Calculations on the Frank partial of vacancy type in BAs [F-43m] (Burgers vector 1/3⟨111⟩, line along ⟨110⟩, fault plane (111), core structure: 5/7 ring, with every atom fourfold, dipole array with cores 14 Å apart) with r²SCAN (remark: not checked against measurements; the cell has little or no gap, so it may not be converged) yield a θ_min at the B core of 85 ° and an upper limit of the bond-angle range at the B core of 139 °. Calculations on gaseous CrF2 (name: chromium difluoride) with CCSD(T)//ωB97X-D3(BJ) (remark: not checked against measurements) yield an IE_v of 10.16 eV, an adiabatic ionisation energy of 9.82 eV, an E(neutral) − E(anion) with both at the neutral equilibrium geometry of 1.11 eV, an adiabatic electron affinity (AEA) of 1.58 eV and a vertical detachment energy of the anion of 1.83 eV. With PBEsol, we obtain for B2 OsSi (remark: not checked against measurements) a squared Drude plasma energy of 38.5 eV². Calculations on MoCl5 adsorbed on a full inhibitor layer of aniline (bound by aniline + OH* → C6H6N* + H2O; 4.2 per nm²), less one molecule per cell, on amorphous HfO₂ with 6.7 OH/nm² (slab cell with a surface area of 1.19 nm²) with transition-state theory on rev-vdW-DF2//r2SCAN+rVV10 (remark: not checked against measurements; one patch of a glass that a learned potential made; with estimated vibrations) yield an Arrhenius E_des for intact molecular desorption at 400 °C of 1.13 eV, a log10 of the molecular desorption rate constant in s⁻¹ at 250 °C of 8.5, a log10 of the molecular desorption rate constant in s⁻¹ at 400 °C of 10.9 and a log10 of the molecular desorption rate constant in s⁻¹ at 550 °C of 12.4. Calculations on Ti_Zr defect in a free-standing 1T-ZrSe₂ monolayer with HSE06 (remark: the defect holds the carrier little better than the perfect sheet does; such values missed their lab check) yield a transition level ε(2+/0) measured from the VBM of -0.33 eV, a transition level ε(2+/0) measured down from the CBM of 1.53 eV and an ε(+2/0) − E_vac of -6.50 eV. With harmonic transition-state theory on RPBE//rev-vdW-DF2, we obtain for the elementary step Zn(C₂H₅)Cl* + * → Zn(C₂H₅)* + Cl* on Ni(111) (remark: no saddle, as the path falls straight to the products; a reactant or product has no intact minimum) a log10 of the reverse reaction rate per site in s⁻¹ at unit coverages and 300 °C of 9.1. Calculations on the reaction O-[C5H13O2Si]* + MoO2Cl2 → O-MoO2Cl* + [C5H13O2Si]Cl at a full inhibitor layer of trimethoxy(propyl)silane (bound by Si(nPr)(OMe)3 + H* → SiC5H13O2* + CH4O; 0.7 per nm²) on methylated amorphous SiO₂ as a model for SiOCH, with 2.8 Si–CH₃ nm⁻² and 1.4 OH nm⁻² (slab cell with a surface area of 1.45 nm²) with r2SCAN+rVV10 (remark: one patch of a glass that a learned potential made; the slab may have a lower form) yield a Bader charge of the reacting O atom at the transition state of -1.58 e, a Bader charge of the reacting Si atom at the transition state of 3.12 e, a Bader charge of the reacting Mo atom at the transition state of 2.57 e and a Bader charge of the reacting Cl atom at the transition state of -0.68 e. Calculations on polar orthorhombic (Pca21) Hf₀.₅Zr₀.₅O₂ with Ga on 12.5% of the cation sites and compensating vacancies on 3.12% of the O sites (film orientation (001), -2% biaxial strain, Hf₁₄Zr₁₄Ga₄O₆₂ simulation cell, one quasi-random structure) with r²SCAN (remark: not checked against measurements) yield a direction-averaged clamped-strain static permittivity of 23.2, an out-of-plane static relative permittivity of the film, strain-clamped of 27.6, a mean optical dielectric constant of 4.73, a static dielectric constant along the long a axis at fixed strain of 19.3, a b-axis static k value at fixed strain of 22.6 and an ε_cc(0) at fixed strain, c being the polar axis of 27.6. Calculations on the asymmetric 33.6° grain boundary (-2 -13 5)/(-3 -3 2) (Σ33) in bcc Mo with PBEsol + Landauer transport (remark: the same calculation in r2SCAN missed its lab check) yield a resistance-area product of 0.813 fΩ m², an average probability that an electron coming from the (2̄ 1̄3 5) grain is reflected of 50.9 %, an average probability that an electron coming from the (3̄ 3̄ 2) grain is reflected of 50.1 % and a Landauer conductance per unit area of 0.6213 ×10¹⁵ S/m². Calculations on gaseous CuCp(OH) (name: (cyclopentadienyl)(hydroxo)copper) with PBE0-D3(BJ)//ωB97X-D3(BJ) (remark: not checked against measurements; the double hybrid and the other functionals disagree) yield an E(neutral) − E(anion) with both at the neutral equilibrium geometry of 1.64 eV, an adiabatic EA with rearrangement of the anion of 2.15 eV and a vertical detachment energy (VDE) of the structurally rearranged anion of 2.58 eV. With ωB97M-V/C-PCM//B3LYP-D4, we obtain for aqueous-phase silicon–nitrogen bond hydrolysis assisted by H₂SO₄ in silicon nitride modeled as the Si(OH)₃-NH₂ cluster (reactants plus 3 explicit H2O, preformed etchant complex conc. 1 M, associative mechanism) (remark: this method missed its lab check; ωB97M-V's Si-N barriers are far below those from measured etch rates) a free energy of activation ΔG_act (25 °C, max. rise from reactants or any prior minimum, even off-path) of 26.3 kJ mol⁻¹ and a log10 of the Eyring rate constant per bond (s⁻¹) at 25 °C and 1 M preassociated etchant of 8.2. With optB88-vdW//rev-vdW-DF2, we obtain for the reaction CH3CH* → CH3C* + H* on Cu(111) (remark: not checked against measurements) a reaction energy relative to isolated adsorbed species, without coadsorbate interactions of 0.21 eV. With HSE06, we obtain for As at an interstitial site (Asᵢ) in β-Ga₂O₃ (μ_i = μ_i(pure element) for every species) (remark: a lower state may be missing; not checked against measurements) a formation energy for E_F in the middle of the band gap of 3.15 eV, an equilibrium charge state for a mid-gap Fermi level of 3 e, a formation energy at the VBM for charge state +3 of -3.19 eV, a formation energy at the VBM for charge state +1 of 2.62 eV and a formation energy at the VBM for charge state -1 of 9.51 eV. Calculations on Zr on Al's site in zinc-blende AlAs [F-43m] with r²SCAN yield a shortest Zr–As separation, defect charge +1 of 2.59 Å, an off-centre displacement of the Zr atom at charge +1 of 0.12 Å, a shortest Zr–As separation, defect charge 0 of 2.59 Å and an off-centre displacement of the Zr atom at charge 0 of 0.10 Å. With r2SCAN+rVV10, we obtain for La-doped wurtzite Al₀.₇₅Sc₀.₂₅N with La on 16.7% of cation sites ((0001) growth plane, +1% biaxial strain, one quasi-random Al₂₈Sc₁₂La₈N₄₈ simulation cell, free of domain walls) (remark: not checked against measurements) a C11 of 215 GPa, a C12 of 124 GPa, a C13 of 113 GPa, a C33 of 200 GPa and a C44 of 70 GPa. With B3LYP-D4/C-PCM, we obtain for the second intermediate in the aqueous cleavage of the Si-Ge bond of Si(OSiH3)2(GeH3)-GeH3 (a cluster model of SiGe under its native oxide) by OH⁻ (3 further explicit waters, etchant at 1 mol/L, associative path; at this point: with the bond broken and a new group on the center) a Si-Ge bond distance (bond to the leaving group) of 4.497 Å. Calculations on BaPb [Cmcm] (r2SCAN structure, axes c < a < b) with PBEsol + Boltzmann transport with a constant mean free path (remark: not checked against measurements) yield a Δρ_⊥/ρ_0 (orbital, averaged over three axes, Bλ = 100 T·nm) of 1.3 %, a Δρ_⊥/ρ_0 (orbital, averaged over three axes, Bλ = 1000 T·nm) of 71 %, a three-axis-averaged longitudinal orbital magnetoresistance at Bλ = 100 T·nm of 0.39 % and a three-axis-averaged longitudinal orbital magnetoresistance at Bλ = 1000 T·nm of 8.4 %. Calculations on CH₃F(a) → CH₃(a) + F(a) on RhAl(110)-Al/Rh with RPBE//rev-vdW-DF2 yield a transition-state energy relative to the gas-phase reactant of 0.95 eV. With PBEsol, we obtain for cluster of 6 Cu atoms on Si(111) terminated by a single H on each top Si atom (lowest-energy geometry found, no chemical reaction with the support) (remark: the same calculation in r2SCAN+rVV10 missed its lab check; an atom lies within the surface; includes the cost of raising sunken adatoms to the surface; a larger cell may hold a lower, longer shape; rests on an intact structure that is metastable against reacting with the surface) a binding energy per atom relative to isolated adatoms (positive = bound) of 0.28 eV and an E_(N−1) + E_1 − E_N (adsorbed clusters and isolated adatom) of 1.01 eV. Calculations on polar orthorhombic (space group No. 29) ZrO₂ with Ge on 3.12% of cation sites and uncompensated V_O on 3.12% of the O sublattice (mechanically free, single SQS configuration Zr₃₁GeO₆₂, uniform polarization flip, spacer layers turn polar and polar layers turn into spacers) with r2SCAN+rVV10 (remark: this method missed its lab check; real films switch at far lower fields) yield an intrinsic E_c from the steepest slope of the path (forward) of 8.5 MV/cm and a homogeneous-switching coercive field from the path's steepest slope, backward of 6.2 MV/cm. Calculations on the 4H polytype of SiC (P6₃mc) in which nitrogen occupies 1.56% of the carbon sites (7.6×10²⁰ dopants per cm³) (dopants: neutral and periodic, site: quasi-cubic, neighbors: 4 Si, lattice: undoped r2SCAN, site symmetry: 3m, SOC: off) with LAK on r2SCAN geometries (remark: not checked against measurements; another form is close in energy, and other methods may prefer it) yield an E_V(doped) − E_V(undoped) with the host cores aligned of -0.026 eV, a spectral weight retained by the valence band edge of 97 %, a percentage contribution of nitrogen to the valence band maximum (VBM) of 0.4 %, a doping-induced conduction band edge shift (aligned at the host cores) of -0.093 eV, a CBM spectral weight of 94 % and a N character of the CBM of 1.9 %. With DD-PBE0, we obtain for an O vacancy holding one H in amorphous InGaZnO4 (cooled at 3 K/ps) (mean over sites) (remark: a learned potential made the glass; not checked against measurements) a H incorporation energy per atom in the vacancy, referenced to H₂ gas, charge 0 when empty and +1 when filled, Fermi level at the CBM (negative is favorable) of 0.02 eV and a H incorporation energy per atom in the vacancy, referenced to H₂ gas, charge +2 when empty and +1 when filled, Fermi level at the CBM (negative is favorable) of -1.10 eV. Calculations on the reaction CH₂CHCH₂(a) → CH₂CHCH(a) + H(a) on RhSi(011) in the MnP structure with Si termination (axes b < a < c) with harmonic transition-state theory on optB88-vdW//rev-vdW-DF2 (remark: the same calculation in rev-vdW-DF2 missed its lab check on barriers) yield a log10 k_f(200 °C) in s⁻¹ of 3.4, a log10 k_f(300 °C) in s⁻¹ of 5.0, a log10 k_f(400 °C) in s⁻¹ of 6.2 and a log10 of the reverse reaction rate per site in s⁻¹ at unit coverages and 300 °C of 5.8. With r2SCAN+rVV10, we obtain for Mo/Zr(0001) (single adatom) (remark: this method missed its lab check on barriers; functionals disagree on its spin; the slab's magnetism may be an artefact) a hopping barrier along the easiest diffusion direction of 0.158 eV and an E_a (exchange mechanism, adatom with surface atom) of 0.461 eV.